Computed values

- an extra Ru atom in amorphous LaAlO3, charge 0, mean over cells' lowest sites: DD-PBE0 on r2SCAN geometries (remark: not checked against measurements; a learned potential made the glass) solution energy relative to an isolated Ru atom -1.86 eV
- an extra Ru atom in amorphous Al2SiO5, charge +2, Fermi level at mid-gap, mean over cells' lowest sites: r2SCAN+rVV10 on r2SCAN geometries (remark: not checked against measurements; a learned potential made the glass) formation energy with μ_Ru = E(bulk Ru) 4.18 eV, solution energy relative to an isolated Ru atom -2.49 eV
- WN (Pm-3m), Mn on W's site, rich limits set by the pure elements or spontaneous vacancies, ignoring other compounds: PBEsol on r2SCAN geometries (remark: not checked against measurements) Mn impurity formation energy in the W-rich limit, referenced to bulk Mn 0.94 eV, Mn impurity formation energy in the N-rich limit, referenced to bulk Mn -0.15 eV
- an extra Cu atom in amorphous Y2O3, charge +2, Fermi level at mid-gap, mean over cells' lowest sites: r2SCAN+rVV10 on r2SCAN geometries (remark: not checked against measurements; a learned potential made the glass; the glass settled further in some cells) formation energy with μ_Cu = E(bulk Cu) 1.00 eV, solution energy relative to an isolated Cu atom -3.14 eV
- interstitial Ti in amorphous Ti42C17N41, inserted into the largest voids, then relaxed, average over sites: PBEsol on r2SCAN geometries (remark: not checked against measurements; a learned potential made the glass) formation energy with μ_Ti = E(bulk Ti) -2.53 eV
- an extra In atom in borosilicate glass with four B to 15 Si, charge +2, Fermi level at mid-gap, mean over cells' lowest sites: r2SCAN+rVV10 on r2SCAN geometries (remark: not checked against measurements; the glass is a bond-switching model) formation energy with μ_In = E(bulk In) 3.75 eV, solution energy relative to an isolated In atom 1.11 eV
- Hf (P63/mmc), O trapped at a vacancy, O next to 5 Hf, including the vacancy's formation, O taken from O2 gas: r2SCAN (remark: not checked against measurements; a site further from the vacancy may bind it more) solution energy E_sol excluding zero-point energy -3.53 eV, dissolution energy including zero-point vibrational energy -3.50 eV
- Ni3Si (trinickel silicide) (Pm-3m), F trapped at a vacancy of Ni, 1 Si and 2 Ni around F, counting Ni vacancy formation relative to pure Ni, F supplied by HF with loss of H2: r2SCAN+rVV10 on rescaled r2SCAN geometries (remark: not checked against measurements) solution energy E_sol excluding zero-point energy 3.87 eV, solution energy with zero-point vibrational energy (ZPVE) evaluated at the r2SCAN level 3.81 eV
- amorphous Si40C44H60 (SiC:H, [H] = 42 at.%), one CO2 molecule, deepest energy well in a single cell, centered 2.49 Å from the closest atom of the undisturbed matrix, with a closest contact of 2.32 Å between O and H: PBE0-D3(BJ) on r2SCAN+rVV10 geometries (remark: not checked against measurements; the glass is a bond-switching model; for the intact gas, which may also react with the glass) incorporation energy E_inc (free-gas reference, negative means bound) -0.32 eV
- Ir (Fm-3m), F trapped at a vacancy, F next to 9 Ir, including the vacancy's formation, F taken from F2 gas: r2SCAN+rVV10 on rescaled r2SCAN geometries (remark: not checked against measurements) solution energy E_sol excluding zero-point energy 1.75 eV, solution energy with zero-point vibrational energy (ZPVE) evaluated at the r2SCAN level 1.76 eV
- vitreous Si4O5N2, one He atom, deepest energy well in a single cell, centered 2.94 Å from the closest atom of the undisturbed matrix, with a closest contact of 2.94 Å between He and O: r2SCAN+rVV10 (remark: not checked against measurements; a learned potential made the glass) incorporation energy E_inc (free-gas reference, negative means bound) -0.04 eV, ZPE correction to the solution energy 0.02 eV
- interstitial Al in amorphous TiN, inserted into the largest voids, then relaxed, average over sites: r2SCAN (remark: not checked against measurements; a learned potential made the glass; the glass settled further at some sites) formation energy with μ_Al = E(bulk Al) 0.51 eV
- Mo (Im-3m), Cl trapped at a vacancy, Cl next to 9 Mo, including the vacancy's formation, Cl taken from Cl2 gas: r2SCAN+rVV10 on rescaled r2SCAN geometries (remark: not checked against measurements) solution energy E_sol excluding zero-point energy 3.02 eV, solution energy with zero-point vibrational energy (ZPVE) evaluated at the r2SCAN level 3.04 eV
- interstitial Mo in amorphous Ti42Si8N50, inserted into the largest voids, then relaxed, average over sites: PBEsol on r2SCAN geometries (remark: not checked against measurements; a learned potential made the glass) formation energy with μ_Mo = E(bulk Mo) 0.41 eV
- interstitial Co in amorphous SiO2, total charge +3, EF halfway between the band edges, sample mean over cells with the metal at each cell's lowest-energy site: r2SCAN (remark: not checked against measurements; a learned potential made the glass; charge or spin leaves the guest in some cells) formation energy with μ_Co = E(bulk Co) 8.21 eV, solution energy relative to an isolated Co atom 3.58 eV
- densified amorphous SiO2, one Ne atom, at one cell's lowest site, centred 2.63 Å from the nearest atom of the undisturbed glass, closest contact Ne to O 2.71 Å: rev-vdW-DF2 on r2SCAN+rVV10 geometries (remark: not checked against measurements; the glass is a bond-switching model) incorporation energy E_inc (free-gas reference, negative means bound) 0.06 eV
- Rh (rhodium) (Fm-3m), C trapped at a vacancy, 5 Rh in the C coordination shell, counting the energy to form the vacancy, C chemical potential set by diamond: RPBE on rescaled r2SCAN geometries (remark: not checked against measurements) solution energy E_sol excluding zero-point energy 2.07 eV
- thallium interstitial in methylated silica glass (SiCOH) with two methyls per three silicon atoms, total charge +1, EF halfway between the band edges, sample mean over cells with the metal at each cell's lowest-energy site: r2SCAN+rVV10 on r2SCAN geometries (remark: not checked against measurements; the glass is a bond-switching model) formation energy with μ_Tl = E(bulk Tl) 0.14 eV, solution energy relative to an isolated Tl atom -2.22 eV
- Pd (Fm-3m), interstitial S, most stable site, S next to 6 Pd, S taken from H2S with release of H2: r2SCAN+rVV10 on rescaled r2SCAN geometries (remark: not checked against measurements; run without spin, though r2SCAN would give the crystal moments) solution energy E_sol excluding zero-point energy 0.23 eV, solution energy with zero-point vibrational energy (ZPVE) evaluated at the r2SCAN level 0.17 eV
- hydrogenated amorphous silicon carbon nitride (SiCN:H) with 39 at.% H (model composition Si36N22C28H54), one CO2 molecule, deepest energy well in a single cell, centered 1.87 Å from the closest atom of the undisturbed matrix, with a closest contact of 2.57 Å between O and H: rev-vdW-DF2 on r2SCAN+rVV10 geometries (remark: not checked against measurements; the glass is a bond-switching model; for the intact gas, which may also react with the glass) incorporation energy E_inc (free-gas reference, negative means bound) -0.30 eV
- TiSi2 (titanium disilicide) (Fddd), gallium incorporated on the silicon sublattice, chemical-potential range limited by precipitation of the pure elements or by vacancies forming spontaneously, without other compounds as competing phases: optB86b-vdW on r2SCAN geometries (remark: not checked against measurements) Ga impurity formation energy in the Ti-rich limit, referenced to bulk Ga -0.32 eV, Ga impurity formation energy in the Si-rich limit, referenced to bulk Ga 0.51 eV
- FSG (SiOF) with 7 at.% F (modeled as Si36F8O68), one Kr atom, deepest energy well in a single cell, centered 3.07 Å from the closest atom of the undisturbed matrix, with a closest contact of 3.13 Å between Kr and F: PBE0-D3(BJ) on r2SCAN+rVV10 geometries (remark: not checked against measurements; the glass is a bond-switching model) incorporation energy E_inc (free-gas reference, negative means bound) -0.28 eV
- Co (cobalt) (Fm-3m), interstitial boron atom, ferromagnetic host, most favorable position, boron adjacent to 6 cobalt atoms, supplied by B2H6 giving off H2: PBEsol on rescaled RPBE geometries (remark: the same calculation in RPBE missed its lab check on heats of solution) solution energy E_sol excluding zero-point energy 0.25 eV, ZPE-corrected solution energy (ZPE from RPBE) -0.07 eV
- AuAl2 (purple plague) (Fm-3m), F trapped at a vacancy of Al, 1 Al in the F coordination shell, counting Al vacancy formation relative to pure Al, F supplied by HF with loss of H2: r2SCAN (remark: not checked against measurements) solution energy E_sol excluding zero-point energy 1.93 eV
- MoC (molybdenum monocarbide) (P-6m2), ruthenium incorporated on the molybdenum sublattice, chemical-potential range limited by precipitation of the pure elements or by vacancies forming spontaneously, without other compounds as competing phases: RPBE on r2SCAN geometries (remark: not checked against measurements) Ru impurity formation energy in the Mo-rich limit, referenced to bulk Ru 0.94 eV, Ru impurity formation energy in the C-rich limit, referenced to bulk Ru 0.57 eV
- AlOs (Pm-3m), Cl trapped at a vacancy of Al, Cl coordinated by 4 Al and 3 Os, one Os displaced from its site onto the Al sublattice, vacancy formation energy included, Cl referenced to Cl2 gas and removed Al to elemental Al: RPBE on rescaled r2SCAN geometries (remark: not checked against measurements) solution energy E_sol excluding zero-point energy 4.69 eV, solution energy with zero-point vibrational energy (ZPVE) evaluated at the r2SCAN level 4.71 eV
- WSi2 (tungsten disilicide) (I4/mmm), tin incorporated on the silicon sublattice: r2SCAN (remark: not checked against measurements; may not be converged with the cell's size) defect formation energy of dissolved Sn, chemical potentials fixed by bulk Sn and bulk Si 2.29 eV
- CuAl2 (copper dialuminide) (I4/mcm), B trapped at a vacancy of Cu, B adjacent to 2 Cu and 8 Al, including the cost of creating the vacancy, alpha-rhombohedral boron as B source, elemental reservoir for the removed Cu: PBEsol on rescaled r2SCAN geometries (remark: not checked against measurements) solution energy E_sol excluding zero-point energy 1.59 eV
- Ag (Fm-3m), interstitial H, most stable site, H taken from H2 gas: r2SCAN+rVV10 on rescaled r2SCAN geometries solution energy E_sol excluding zero-point energy 0.67 eV, solution energy with zero-point vibrational energy (ZPVE) evaluated at the r2SCAN level 0.62 eV
- TaN (P-6m2), interstitial Ni: PBEsol on r2SCAN geometries (remark: not checked against measurements) heat of solution of Ni from bulk nickel 6.30 eV
- interstitial Zn impurity in hydrogenated silicon carbonitride dielectric (amorphous SiCN:H, [H] = 39 at.%), charge state q = 0, lowest-energy site per supercell, averaged over supercells: HSE06 on r2SCAN geometries (remark: not checked against measurements; the glass is a bond-switching model) solution energy relative to an isolated Zn atom -0.36 eV
- PtAl2 (platinum dialuminide) (Fm-3m), H trapped at a vacancy of Pt, H coordinated by 2 Al, vacancy formation energy included, H referenced to H2 gas and removed Pt to elemental Pt: r2SCAN+rVV10 on rescaled r2SCAN geometries (remark: not checked against measurements) solution energy E_sol excluding zero-point energy 3.87 eV, solution energy with zero-point vibrational energy (ZPVE) evaluated at the r2SCAN level 3.89 eV